{"formula": "cubic InP", "sg": "F-43m, no. 216", "case": "N replacing P (N_P)", "xc": "r2SCAN+rVV10", "Bader charge of the N atom (defect charge 0) [e]": -1.44}
{"formula": "gas-phase dissociative ionization e⁻ + SiEt(NMe2) → SiEt⁺ + NMe2 + 2 e⁻", "xc": "r2SCAN-D4//ωB97X-D3(BJ)", "remark": "not checked against measurements", "thermochemical threshold energy at 0 K [eV]": 10.62}